| formula | symmetry | system | functional | remark | result |
|---|---|---|---|---|---|
| TiSi2 | Cmcm, #63 | point defect Co_Si, the 4c Si site whose nearest neighbor is Si at 2.51 Å | r²SCAN | not checked against measurements; its electronic state is unsure | formation energy relative to that of Co's most stable site (extreme Ti-rich limit, where a native defect costs no energy) 0.00 eV; formation energy relative to that of Co's most stable site (extreme Si-rich limit, where a native defect costs no energy) 0.86 eV; formation energy relative to that of Co's most stable site (chemical potentials midway between their two extremes) 0.00 eV |
| Ni2Si | Pnma, #62 | point defect Co_Ni, the 4c Ni site whose nearest neighbor is Si at 2.32 Å | GGA-PBEsol | not checked against measurements | formation energy relative to that of Co's most stable site (extreme Ni-rich limit, where a native defect costs no energy) 0.07 eV; formation energy relative to that of Co's most stable site (extreme Si-rich limit, where a native defect costs no energy) 0.07 eV; formation energy relative to that of Co's most stable site (chemical potentials midway between their two extremes) 0.07 eV |
| Ru2Al3 | I4/mmm, #139 | point defect Co_Ru | r²SCAN | not checked against measurements | formation energy relative to that of Co's most stable site (extreme Ru-rich limit, where a native defect costs no energy) 1.16 eV; formation energy relative to that of Co's most stable site (extreme Al-rich limit, where a native defect costs no energy) 0.00 eV; formation energy relative to that of Co's most stable site (chemical potentials midway between their two extremes) 0.00 eV |
| PtSi | Pnma, #62 | point defect Co_Pt | GGA-PBEsol | not checked against measurements; the crystal distorts easily, so it may depend on the cell | formation energy relative to that of Co's most stable site (extreme Pt-rich limit, where a native defect costs no energy) 0.00 eV; formation energy relative to that of Co's most stable site (extreme Si-rich limit, where a native defect costs no energy) 0.00 eV; formation energy relative to that of Co's most stable site (chemical potentials midway between their two extremes) 0.00 eV |